formula, space group, case, functional, remark, surface energy [J/m²]
ZnIr3V2 (101) surface, No. 123, 10.7 Å thick, HSEsol, doubtful: it includes the strain energy of another functional's geometry, 2.73